Computed values

interstitial O at the Σ3 (112)[1-10] symmetric tilt grain boundary in L12 Al3Sc, 0.61 solute atoms per nm² | r2SCAN (remark: not checked against measurements) | lowest segregation energy relative to the same kind of site in bulk Al₃Sc (negative if bound) -1.22 eV